First-principles data

| compound | space group | case | theory | remark | result | experimental value |
|---|---|---|---|---|---|---|
| Na9Ag3Sb4O16 | P2 | - | HSE06 | - | computed band gap 2.17 eV | - |
| CoNiInSb | Pmma | neutral Co on the Sb site (Co_Sb), 32-atom supercell | r²SCAN | - | density of states within about 0.4 eV of the Fermi energy 0.581 states/eV per atom; spin polarization near E_F -21.76 %; total spin magnetic moment of the cell 11.87 Bohr magnetons; highest spin magnetic moment among all atomic sites 2.246 Bohr magnetons | - |
| UNCl | P4/nmm | - | PBEsol | - | unit cell dimension a 3.815 Å; unit-cell parameter c 6.969 Å | a = 3.979, c = 6.811 Å (PbFCl type) |
| Y2IrPt3Al4 | P-4m2 | - | HISS | - | density of states within about 0.4 eV of the Fermi energy 0.422 states/eV per atom | - |
| Sc3Hf3MnTe2 | P-62m | - | PBEsol+DMFT | - | computed band gap 0.00 eV | - |
| BaAuIn3 | I4mm | - | PBEsol | without LO-TO splitting | maximum zone-center phonon frequency (no LO-TO splitting) 153 cm⁻¹ | - |
| Ga2AlAs2P | F222 | - | PBEsol | - | ρ 5.486 g/cm³; mean nearest-neighbour (NN) spacing 2.548 Å; unit cell dimension a 2.823 Å; unit-cell edge length b 7.032 Å; unit-cell parameter c 21.18 Å; average distance between As and its 6 nearest neighbours 2.690 Å | - |
| Zr2Ti2N3 | C2/m | (001)-oriented surface, slab thickness = 10.2 Å | PBEsol | - | vacuum work function 3.56 eV | - |
| BaPdGe2 | R-3m | (11-20)-oriented surface, slab thickness = 4.3 Å | r²SCAN | - | E_surf 0.75 J/m^2 | - |
| Cu2Al2SSe3 | C2 | - | SevenNet-l3i5 (machine-learned potential) | - | arithmetic mean of the Voigt and Reuss shear moduli 26.22 GPa; isotropic Young's modulus in the Voigt–Reuss–Hill (VRH) scheme 69.72 GPa; Hill-averaged Poisson ratio 0.330 | - |
| Ag2PbBr4 | C2/m | (110)-oriented surface, slab thickness = 12.7 Å | HSE06 | - | computed direct band gap 3.557 eV | - |
| tetragonal monostrontium ruthenate | I4/mcm | Lu incorporated on the Ru sublattice (Lu_Ru), substituted fraction x = 1/8 | r²SCAN | - | unit cell dimension a 5.561 Å; unit-cell parameter c 8.035 Å; average of the 6 shortest interatomic distances from the doping site 2.111 Å; relative variation of the volume per atom 2.421 % | - |
| Ir2BiAsS2 | P21 | - | evGW0@PBEsol | - | computed band gap 1.34 eV | - |
| Eu2O2S | P-3m1 | (10-11)-oriented surface, slab thickness = 8.9 Å | PBEsol | - | E_surf 1.35 J/m^2 | - |
| AuGaSe2 | I-42m | (101)-oriented surface, slab thickness = 15.4 Å | HISS | - | computed direct band gap 2.681 eV | - |
| YZn3 | Pnma | (001)-oriented surface, slab thickness = 9.9 Å | r²SCAN | - | mean nearest-neighbour (NN) spacing 2.615 Å; z_max − z_min of the slab's atomic positions 8.069 Å; shortest interatomic contact 2.476 Å | - |
| BaSrZn2Sn2 | P-3m1 | (11-20) surface, 4.6 Å film | HSE06 | - | ionization potential (IP) 3.33 eV | - |
| Y2Sc4Sn3O2 | I4/mmm | (101)-oriented surface, slab thickness = 8.5 Å | r²SCAN | - | CBM depth below vacuum 2.87 eV | - |
| AgS2 | P2/c | neutral S vacancy (site 2 of 2), 24-atom cell, S-rich | MACE-MPA-0+D3(BJ) (machine-learned potential) | - | E_f 1.10 eV | - |
| Ra2AuO3 | Immm | - | PBEsol | - | V/N 19.3 Å^3/atom | - |
| Nb3V2W3 | Cmmm | - | PBEsol | - | bulk modulus B 232 GPa | - |
| calcium wolframate | C2/c | Re incorporated on the W sublattice (Re_W), substituted fraction x = 1/4 | r²SCAN | doubtful: the result may have an error that comes from the set-up or the analysis | highest spin magnetic moment among all atomic sites 0.419 Bohr magnetons | - |
| awaruite (FeNi3) | - | - | PBEsol | - | ρ 9.086 g/cm³; mean nearest-neighbour (NN) spacing 2.465 Å; unit cell dimension a 3.487 Å; average distance between Ni and its 12 nearest neighbours 2.465 Å; average distance between Fe and its 12 nearest neighbours 2.465 Å | a = 3.555 Å (L1_2) |
| ε-InSe | P-6m2 | Cr substituting for In (site 1 of 2), 6.25% Cr | r²SCAN+rVV10 | doubtful: the moment doesn't fit the electron count, so bands are partly filled on this k-mesh | total spin magnetic moment of the cell 3.221 Bohr magnetons; highest spin magnetic moment among all atomic sites 3.330 Bohr magnetons | - |
| Ag2GeS2Te | Cmc21 | - | HSE06 | - | ΔE_f -0.25 eV/atom | - |
| TiNbSb | P4/nmm | - | vdW-DF3-opt2 | doubtful: it includes the strain energy of another functional's geometry | ΔE_f -0.30 eV/atom | - |
| ScRh3Si7 | R-3c | Ge substituting for Si (8-fold site), 1 in 28 | HSE06 | - | density of states within about 0.4 eV of the Fermi energy 0.134 states/eV per atom | - |
| HfWSi | Pnma | Ir incorporated on the W sublattice (Ir_W), substituted fraction x = 1/8 | PBEsol | - | substitutional energy -0.16 eV | - |
| CdSnSb2 | I-42d | (110) surface, 4.6 Å film | PBEsol | - | ionization potential (IP) 4.96 eV | - |
| BiAs2S4 | P1 | Te incorporated on the Bi sublattice (Te_Bi) (site 1 of 2), substituted fraction x = 1/4 | r²SCAN | - | unit cell dimension a 7.033 Å; unit-cell edge length b 7.637 Å; unit-cell parameter c 8.362 Å; average of the 6 shortest interatomic distances from the doping site 3.001 Å; relative variation of the volume per atom 4.365 % | - |
| MoPt2Ag | P4/mmm | - | r²SCAN | - | unit cell dimension a 2.798 Å; unit-cell parameter c 8.006 Å; ρ 15.73 g/cm³; mean nearest-neighbour (NN) spacing 2.739 Å; shortest interatomic contact 2.719 Å | - |
| Au8InSn2 | C2/m | - | optPBE-vdW | - | density of states within about 0.4 eV of the Fermi energy 0.338 states/eV per atom | - |